DFT results

Pt<sub>3</sub>MnLa<sub>2</sub>As<sub>4</sub> in No. 115, neutral Pt<sub>As</sub> (site 3 of 3), 30-atom supercell by PBEsol (remark: not the ground state) -> DOS near E<sub>F</sub> (about ±0.4 eV) 0.502 states/eV per atom, DOS spin polarization near E<sub>F</sub> -14.71 %, total magnetic moment per cell 10.68 μ_B, largest local spin magnetic moment μ<sub>spin</sub> 3.399 μ_B
VHf<sub>4</sub>C<sub>5</sub> in No. 139, neutral antisite vanadium on the Hf sublattice (site 1 of 2), 50-atom supercell by HSE06 -> DOS near E<sub>F</sub> (about ±0.4 eV) 0.149 states/eV per atom
Ba2LaFe3O9 in P-3m1, neutral Ba vacancy, 45-atom cell by HSE06 -> DOS near E<sub>F</sub> (about ±0.4 eV) 0.096 states/eV per atom, DOS spin polarization near E<sub>F</sub> 99.15 %, total magnetic moment per cell 37 μ_B, largest local spin magnetic moment μ<sub>spin</sub> 3.818 μ_B
full-Heusler GaCo<sub>2</sub>V, Ir<sub>Co</sub>, x_Ir = 12.5% by r2SCAN (remark: doubtful: the average over energy may be far from the value at the Fermi level itself, and can even change the other way) -> DOS near E<sub>F</sub> (about ±0.4 eV) 0.380 states/eV per atom, DOS spin polarization near E<sub>F</sub> 81.85 %
perovskite NiLaO<sub>3</sub> in No. 167 by HSE06 -> DOS near E<sub>F</sub> (about ±0.4 eV) 0.213 states/eV per atom
Mg2Pt4AlSi3 in P-4m2, neutral Pt-on-Mg antisite, 40-atom cell by r2SCAN -> DOS near E<sub>F</sub> (about ±0.4 eV) 0.362 states/eV per atom
Au<sub>2</sub>InSb in No. 8 by BLYP (remark: doubtful) -> DOS near E<sub>F</sub> (about ±0.4 eV) 0.352 states/eV per atom
BiIn<sub>2</sub>Hg<sub>4</sub>Sr<sub>2</sub>Sb in No. 8 by LDA (VWN) -> DOS near E<sub>F</sub> (about ±0.4 eV) 0.313 states/eV per atom
Al<sub>4</sub>Ti<sub>2</sub>Y in No. 139 by MGGAC -> DOS near E<sub>F</sub> (about ±0.4 eV) 0.777 states/eV per atom
Tl<sub>2</sub>CuAgCl<sub>6</sub> in No. 139 by r2SCAN -> DOS near E<sub>F</sub> (about ±0.4 eV) 0.226 states/eV per atom
Ag in No. 63 by PBEsol -> DOS near E<sub>F</sub> (about ±0.4 eV) 0.270 states/eV per atom
ordered Zr<sub>0.25</sub>Ti<sub>0.75</sub>N in No. 139, B<sub>N</sub> (next to 4 Ti and 2 Zr), 1-in-16 replacement by HSEsol -> DOS near E<sub>F</sub> (about ±0.4 eV) 0.273 states/eV per atom
WTaSSe<sub>3</sub> in No. 187 by HSE06 -> DOS near E<sub>F</sub> (about ±0.4 eV) 0.330 states/eV per atom
ReMoS<sub>3</sub>Te in No. 6, Sb<sub>Mo</sub> (3-fold site), 1-in-4 replacement by rVV10 -> DOS near E<sub>F</sub> (about ±0.4 eV) 0.394 states/eV per atom
AuCu<sub>2</sub>La in No. 63 by optB86b-vdW -> DOS near E<sub>F</sub> (about ±0.4 eV) 0.544 states/eV per atom
Hf3Si2 in P4/mbm, Er substituting for Hf (4-fold site), 8.33% Er by HSE06 (remark: doubtful: the cell isn't fully relaxed) -> DOS near E<sub>F</sub> (about ±0.4 eV) 0.543 states/eV per atom, DOS spin polarization near E<sub>F</sub> -5.49 %, total magnetic moment per cell 3.921 μ_B, largest local spin magnetic moment μ<sub>spin</sub> 3.095 μ_B
Mo<sub>5</sub>W<sub>6</sub>Nb in No. 71, neutral H<sub>i</sub>, 24-atom supercell by PBEsol -> DOS near E<sub>F</sub> (about ±0.4 eV) 0.498 states/eV per atom
tistarite (Ti<sub>2</sub>O<sub>3</sub>), Re<sub>Ti</sub>, 1-in-16 replacement by MS0 -> DOS near E<sub>F</sub> (about ±0.4 eV) 0.377 states/eV per atom
WPd2Pt in Fmmm by r2SCAN -> DOS near E<sub>F</sub> (about ±0.4 eV) 0.542 states/eV per atom, excess enthalpy over a mechanical mixture of I4/mmm WPd<sub>3</sub> and I4/mmm WPt<sub>3</sub> -24.76 meV atom⁻¹
Ba2ZrRhO6 in Fm-3m, Hf replacing Zr, 1-in-4 replacement by PBEsol -> DOS near E<sub>F</sub> (about ±0.4 eV) 0.451 states/eV per atom, DOS spin polarization near E<sub>F</sub> -24.56 %, total magnetic moment per cell 3.468 μ_B, largest local spin magnetic moment μ<sub>spin</sub> 0.411 μ_B
RuTa<sub>3</sub> in No. 223, neutral N<sub>i</sub>, 32-atom supercell by HSE03 -> DOS near E<sub>F</sub> (about ±0.4 eV) 0.472 states/eV per atom
CuNi<sub>3</sub> in No. 139, neutral V<sub>Ni</sub> (site 3 of 3), 32-atom supercell by PBEsol -> DOS near E<sub>F</sub> (about ±0.4 eV) 1.494 states/eV per atom, DOS spin polarization near E<sub>F</sub> -47.10 %, total magnetic moment per cell 11.56 μ_B, largest local spin magnetic moment μ<sub>spin</sub> 0.558 μ_B
RuMoNb<sub>6</sub> in No. 200 by r2SCAN -> DOS near E<sub>F</sub> (about ±0.4 eV) 0.945 states/eV per atom
SnZn<sub>5</sub>Ca<sub>6</sub> in No. 71, neutral V<sub>Zn</sub> (site 2 of 3), 24-atom supercell by PBEsol -> DOS near E<sub>F</sub> (about ±0.4 eV) 0.573 states/eV per atom